Simulation summary

Q: What does r²SCAN+rVV10 give for FrCmTe2 [R-3m]?
A: The minimum Cm–Te interatomic distance is 3.16 Å and the nearest-neighbour bond length d(Fr–Te) is 3.86 Å.

Q: What does DFT-r2SCAN give for BaCu8As4 [I4/m, No. 87]?
A: The magnitude of C_Q(As) is 29.1 MHz and the highest As NQR frequency is 14.9 MHz.